Calculated properties

BaGe₂TeSe₄ (space group I4₁22) by r2SCAN+rVV10 -> formation energy -0.79 eV atom⁻¹
SrCu₂Si₂ (space group I4/mmm) by DFT (r2SCAN) -> formation energy -0.38 eV atom⁻¹
TiTaNb₂C₂N₂ (space group R3̄m) by DFT (r2SCAN) -> formation energy -1.10 eV atom⁻¹
Na₂AgAl₄Ge₂ (space group I4/mmm) by DFT (r2SCAN) -> formation energy -0.18 eV atom⁻¹
hP6-WB₂, without spin polarization by DFT (r2SCAN) -> formation energy -0.37 eV atom⁻¹
RbMnZrF7 (space group C2/m) by r2SCAN+U+rVV10 -> formation energy -3.59 eV atom⁻¹
Te₃Se (space group P3₁21) by r2SCAN+rVV10 -> formation energy 0.01 eV atom⁻¹
Y₂Th₂N₃ (space group R3̄m) by DFT (r2SCAN) -> formation energy -1.51 eV atom⁻¹
Cu2ZnSnSe2S2 (space group Fmm2) by hybrid DFT (HSE06) -> formation energy -0.55 eV atom⁻¹
Sr2LaNbN4 (space group P-421c) by DFT (r2SCAN) -> formation energy -1.10 eV atom⁻¹
Li2Ag4PbBr8 (space group P-3m1) by r2SCAN+rVV10 -> formation energy -0.87 eV atom⁻¹
K₂Pd₃PtSe₆ (space group P3̄m1) by r2SCAN+rVV10 -> formation energy -0.70 eV atom⁻¹
KAg₃Au₂ (space group Cmmm) by DFT (r2SCAN) -> formation energy -0.14 eV atom⁻¹
ordered Mg₀.₂₅Zn₀.₇₅Se (space group I4̄2m) by DFT (r2SCAN) -> formation energy -0.99 eV atom⁻¹
Bi2Ni2O7 (space group R-3m) by r2SCAN+U -> formation energy -0.92 eV atom⁻¹
Bi4Ru3IrO14 (space group R-3m) by DFT (r2SCAN) -> formation energy -1.20 eV atom⁻¹
Mg₄Ti₂O₃N₃ (space group P3̄m1) by DFT (r2SCAN) -> formation energy -2.33 eV atom⁻¹
Na₄Li₃Se (space group P4/nmm) by DFT (r2SCAN) -> formation energy -0.47 eV atom⁻¹
Ti₅B₄C₃ (space group R3̄m) by DFT (r2SCAN) -> formation energy -1.03 eV atom⁻¹
GeV2O7 (space group C2/c) by r2SCAN+U -> formation energy -2.14 eV atom⁻¹
ordered WSe₁.₅S₀.₅ (space group P6₃/mmc) by r2SCAN+rVV10 -> formation energy -0.69 eV atom⁻¹
Ti3GaO (space group Cmcm) by DFT (r2SCAN) -> formation energy -1.46 eV atom⁻¹
PbSnTeSe (space group R3m) by r2SCAN+rVV10 -> formation energy -0.46 eV atom⁻¹
LiCa₂AlC₂ (space group Ibam) by DFT (r2SCAN) -> formation energy -0.01 eV atom⁻¹
CaY₂Bi₂Te₃ (space group P4/nmm) by r2SCAN+rVV10 -> formation energy -1.36 eV atom⁻¹
KLuW2O8 (space group C2/c) by DFT (r2SCAN) -> formation energy -2.76 eV atom⁻¹
Nb2O3F3 (space group F-43m) by DFT (r2SCAN) -> formation energy -3.04 eV atom⁻¹
Rb₂BeSnTe₄ (space group C2/c) by r2SCAN+rVV10 -> formation energy -0.73 eV atom⁻¹
AgBi₂InS₅ (space group C2/m) by DFT (r2SCAN) -> formation energy -0.47 eV atom⁻¹
WB (space group Cmcm) by DFT (PBEsol) -> formation energy -0.35 eV atom⁻¹; vs observed: WB (tetragonal, I41/amd): formation enthalpy -66.1 kJ/mol (298 K)
Ta₇Fe₉Sb₈ (space group P4̄2m) by DFT (r2SCAN) -> formation energy -0.11 eV atom⁻¹
KBC₅ (space group Pmm2) by hybrid DFT (HSE06) -> formation energy -0.12 eV atom⁻¹